DFT results

crystal & symmetry & method & result & measured \\
\hline
KGe$_{3}$NbO$_{9}$ & P$\bar{6}$c2 & r²SCAN & largest coupling of a longitudinal thickness vibration 0.1 %; largest longitudinal piezoelectric strain coefficient 0.8 pC/N; largest longitudinal piezoelectric stress coefficient 0.07 C/m²; largest transverse coefficient e31,f of a clamped film 0.09 C/m²; largest longitudinal piezoelectric voltage coefficient 10.0 mV m/N; largest harvesting figure e31,f²/ε 0.1 GPa & - \\
pseudowollastonite-type BaGeO$_{3}$ & - & r²SCAN+rVV10 & density 4.75 g/cm³; energy above competing phases -7 meV/atom; cohesive energy 5.51 eV/atom & BaGeO3 (hexagonal): density 4.73 g/cm³ \\